r²SCAN run on trigonal TlLiSiF6 (#149) finished: DOS effective mass m_d* of the conduction band = 2.1 m_0, electron effective density of states (Nc) at 300 K = 7.7e+19 cm^-3, energy distance from the lowest conduction band to the next = 1.55 eV, effective hole mass = 1.4 m_0, density of states effective mass of holes = 2.4 m_0, effective density of states in the valence band at 300 K = 9.4e+19 cm^-3
r²SCAN run on monoclinic barium gadolinium fluoride (#15) finished: DOS effective mass m_d* of the conduction band = 32 m_0, electron effective density of states (Nc) at 300 K = 4.6e+21 cm^-3, energy offset of the next same-spin conduction band = 0.00 eV, absolute energy difference between the majority- and minority-spin conduction band edges = 1.21 eV, effective hole mass = 14 m_0, density of states effective mass of holes = 7.0 m_0
r2SCAN+rVV10 run on triclinic PdAg2SrCl6 (#1) finished: DOS effective mass m_d* of the conduction band = 5.1 m_0, electron effective density of states (Nc) at 300 K = 2.9e+20 cm^-3, energy distance from the lowest conduction band to the next = 2.05 eV, effective hole mass = 3.6 m_0, density of states effective mass of holes = 6.8 m_0, effective density of states in the valence band at 300 K = 4.5e+20 cm^-3
r2SCAN+rVV10 run on trigonal HfAgKCl6 (#163) finished: DOS effective mass m_d* of the conduction band = 4.9 m_0, electron effective density of states (Nc) at 300 K = 2.7e+20 cm^-3, energy distance from the lowest conduction band to the next = 0.00 eV, effective hole mass = 18 m_0, density of states effective mass of holes = 24 m_0, effective density of states in the valence band at 300 K = 2.9e+21 cm^-3
r²SCAN run on monoclinic Cr5CsSe8 (#12) finished: DOS effective mass m_d* of the conduction band = 1.8 m_0, electron effective density of states (Nc) at 300 K = 5.8e+19 cm^-3, energy offset of the next same-spin conduction band = 0.18 eV, absolute energy difference between the majority- and minority-spin conduction band edges = 0.79 eV, effective hole mass = 1.6 m_0, density of states effective mass of holes = 2.3 m_0
r²SCAN run on monoclinic zirconium pyroarsenate (#15) finished: DOS effective mass m_d* of the conduction band = 1.2 m_0, electron effective density of states (Nc) at 300 K = 3.2e+19 cm^-3, energy distance from the lowest conduction band to the next = 0.38 eV, effective hole mass = 4.7 m_0, density of states effective mass of holes = 6.0 m_0, effective density of states in the valence band at 300 K = 3.7e+20 cm^-3
r2SCAN+U run on trigonal VNb2Sr3O9 (#164) finished: DOS effective mass m_d* of the conduction band = 1.5 m_0, electron effective density of states (Nc) at 300 K = 4.7e+19 cm^-3, energy offset of the next same-spin conduction band = 0.19 eV, effective hole mass = 1.9 m_0, density of states effective mass of holes = 5.1 m_0, effective density of states in the valence band at 300 K = 2.9e+20 cm^-3
r²SCAN run on orthorhombic TlMoO6P (#70) finished: DOS effective mass m_d* of the conduction band = 4.1 m_0, electron effective density of states (Nc) at 300 K = 2.1e+20 cm^-3, energy distance from the lowest conduction band to the next = 0.03 eV, effective hole mass = 5.3 m_0, density of states effective mass of holes = 5.7 m_0, effective density of states in the valence band at 300 K = 3.4e+20 cm^-3
r²SCAN run on orthorhombic Nb8SrO14 (#55) finished: DOS effective mass m_d* of the conduction band = 2.7 m_0, electron effective density of states (Nc) at 300 K = 1.1e+20 cm^-3, energy distance from the lowest conduction band to the next = 0.00 eV, effective hole mass = 4.4 m_0, density of states effective mass of holes = 8.5 m_0, effective density of states in the valence band at 300 K = 6.2e+20 cm^-3
r2SCAN+rVV10 run on NaCuThTe3 (Cmcm) finished: DOS effective mass m_d* of the conduction band = 0.96 m_0, electron effective density of states (Nc) at 300 K = 2.4e+19 cm^-3, energy distance from the lowest conduction band to the next = 0.06 eV, effective hole mass = 0.82 m_0, density of states effective mass of holes = 2.4 m_0, effective density of states in the valence band at 300 K = 9.6e+19 cm^-3
r2SCAN+rVV10 run on monoclinic C3H9ClN2O2 (#4) finished: DOS effective mass m_d* of the conduction band = 9.3 m_0, electron effective density of states (Nc) at 300 K = 7.1e+20 cm^-3, energy distance from the lowest conduction band to the next = 0.00 eV, effective hole mass = 16 m_0, density of states effective mass of holes = 22 m_0, effective density of states in the valence band at 300 K = 2.7e+21 cm^-3
r²SCAN run on rhombohedral Mg2SrBa3Te2O12 (#160) finished: DOS effective mass m_d* of the conduction band = 0.38 m_0, electron effective density of states (Nc) at 300 K = 5.9e+18 cm^-3, energy distance from the lowest conduction band to the next = 1.50 eV, effective hole mass = 2.1 m_0, density of states effective mass of holes = 5.8 m_0, effective density of states in the valence band at 300 K = 3.5e+20 cm^-3
r²SCAN run on tetragonal In2Ra3O5Br2 (#139) finished: DOS effective mass m_d* of the conduction band = 0.27 m_0, electron effective density of states (Nc) at 300 K = 3.5e+18 cm^-3, energy distance from the lowest conduction band to the next = 1.06 eV, effective hole mass = 0.94 m_0, density of states effective mass of holes = 2.4 m_0, effective density of states in the valence band at 300 K = 9.3e+19 cm^-3
r²SCAN run on tetragonal MoLa3N5 (#140) finished: DOS effective mass m_d* of the conduction band = 2.0 m_0, electron effective density of states (Nc) at 300 K = 7.1e+19 cm^-3, energy distance from the lowest conduction band to the next = 0.42 eV, effective hole mass = 0.95 m_0, density of states effective mass of holes = 3.5 m_0, effective density of states in the valence band at 300 K = 1.7e+20 cm^-3
r2SCAN+rVV10 run on triclinic C10H24Ga2I6P2 (#2) finished: DOS effective mass m_d* of the conduction band = 2.7 m_0, electron effective density of states (Nc) at 300 K = 1.1e+20 cm^-3, energy distance from the lowest conduction band to the next = 0.01 eV, effective hole mass = 4.0 m_0, density of states effective mass of holes = 6.5 m_0, effective density of states in the valence band at 300 K = 4.2e+20 cm^-3
r2SCAN+U+rVV10 run on triclinic C16H20MnN2O18 (#2) finished: DOS effective mass m_d* of the conduction band = 11 m_0, electron effective density of states (Nc) at 300 K = 8.9e+20 cm^-3, energy offset of the next same-spin conduction band = 0.01 eV, absolute energy difference between the majority- and minority-spin conduction band edges = 0.01 eV, effective hole mass = 25 m_0, density of states effective mass of holes = 10 m_0